Calculated properties

When langasite-type La3Zn3Ge2SbO14 is calculated with r²SCAN, the bandgap pressure coefficient α_P is 12.3 meV/GPa, the computed volume deformation potential of the band gap a_V is -1.43 eV, the computed derivative of the smallest direct gap with respect to ln V is -1.01 eV and the B is 116 GPa.
We ran r²SCAN on Ti2PdAu (P4/mmm) and found that its bulk modulus B_0 is 156 GPa.
When SrAg2Zn (Cmcm) is calculated with r²SCAN, the light transmittance τ_v of a 10 nm layer is 37 %, the hyperbolic window width is 0.00 eV and the ⟨ε_2^inter⟩ (800–2500 nm) is 43.
When TaNbAuC (R3m, No. 160) is calculated with r²SCAN, the ⟨ε_2^inter⟩ (800–2500 nm) is 27.
When MgPd4Ag (Cmmm) is calculated with r²SCAN, the worst-axis ρ_0λ is 14.3 ×10⁻¹⁶ Ω m².
When Ni2RuPd (P4/mmm, No. 123) is calculated with r²SCAN, the real part of the dielectric function at 633 nm is -26 and the imaginary dielectric function ε_2(633 nm) is 28.
When 5H-CaAlSi (P-6m2, No. 187) is calculated with r²SCAN, the volume-specific absorption cross-section σ_abs/V of a small sphere in H₂O (400–700 nm) is 14 μm²/μm³ and the volume-specific absorption cross-section σ_abs/V of a small sphere in H₂O (700–1350 nm) is 8.1 μm²/μm³.
We ran r²SCAN on RhF3 (Fd-3m, No. 227) and found that its bandgap pressure coefficient α_P is 88.1 meV/GPa, its computed volume deformation potential of the band gap a_V is -4.41 eV, its computed derivative of the smallest direct gap with respect to ln V is -4.49 eV and its B is 50.1 GPa.
We ran r2SCAN+rVV10 on Y6Rh2AuTe3 (C2/m, No. 12) and found that its single-crystal elastic constant C11 is 107 GPa, its single-crystal elastic constant C12 is 39.1 GPa, its single-crystal elastic constant C13 is 53.4 GPa, its single-crystal elastic constant C22 is 107 GPa, its single-crystal elastic constant C23 is 53.0 GPa and its single-crystal elastic constant C33 is 118 GPa.
We ran r²SCAN on ZnS (P3m1) and found that its single-crystal elastic constant C11 is 133 GPa, its single-crystal elastic constant C12 is 56.7 GPa, its single-crystal elastic constant C13 is 45.1 GPa, its single-crystal elastic constant C33 is 147 GPa, its single-crystal elastic constant C44 is 30.7 GPa and its single-crystal elastic constant C14 is -9.9 GPa.
When BaGdF5 (C2/c, No. 15) is calculated with r²SCAN, the hole effective mass at 3° from [10−1] is 7.7 m0 and the hole effective mass at 13° from [101] is 15 m0.
When V2Pd3 (I4/mmm) is calculated with r²SCAN, the average net Bader charge per V atom is 1.02 e and the average net Bader charge per Pd atom is -0.68 e.
We ran r²SCAN on LaSn (Cmcm, No. 63) and found that its bulk modulus B_0 is 60 GPa.
When RbVBP2O8(OH) (P2_1/c, No. 14) is calculated with r2SCAN+U, the G-modulus is 30.5 GPa, the modulus of elasticity in tension is 74.8 GPa, the Poisson's ratio σ is 0.23, the ρ is 3.15 g/cm^3, the B is 37.8 GPa and the A^U is 2.4.
When KTlSiS3 (C2/m, No. 12) is calculated with r2SCAN+rVV10, the principal EFG component V_zz at the Si site is -2.64 ×10²¹ V/m² and the EFG asymmetry (Si) is 0.97.
We ran r²SCAN on Na4Pu3AsS8 (R-3m) and found that its hull distance is 43 meV per atom, its cohesive energy E_c is 4.12 eV atom⁻¹, its ρ is 5.22 g/cm^3 and its energy of formation including the spin-orbit interaction is -1.576 eV atom⁻¹.
We ran r2SCAN+rVV10 on Cs2Pd2NpTe4 (C2/m) and found that its cell volume per atom is 33.4 A^3/atom.
We ran HSE on LiVF3 (R3c) and found that its computed minimum direct band gap is 3.77 eV.
We ran r2SCAN+rVV10 on KBiZnSe3 (P2_1/m, No. 11) and found that its computed bandgap is 1.98 eV.
When Ta4MnNi (I422, No. 97) is calculated with r²SCAN, the reflectivity (450 nm) is 53 %, the reflectivity (550 nm) is 57 %, the reflectivity (633 nm) is 60 % and the reflectivity (650 nm) is 60 %.
We ran r2SCAN+U on RbK2CeBr6 (P2_1/c, No. 14) and found that its magnetic moment per atom is 0.10 μB per atom.
When Sr2Mg4Sn3Bi (P-4m2) is calculated with r²SCAN, the unsigned quadrupole coupling constant (QCC) of Bi is 486 MHz and the max. NQR freq. (Bi) is 81.1 MHz.
When YNbO4 (I41/amd) is calculated with r2SCAN shifted to the HSE06 gap, the refractive index n (λ → ∞) is 1.95, the electronic contribution to the dielectric constant is 3.80, the optical constant n at 589 nm is 1.98, the Δn (long-wavelength limit) is 0.140, the Δn at 589 nm is 0.150 and the reciprocal dispersive power is 40.
When Rh3Bi (Pm-3m, No. 221) is calculated with r²SCAN, the nearest-neighbour Rh–Bi distance is 2.83 Å and the NN Rh–Rh separation is 2.83 Å.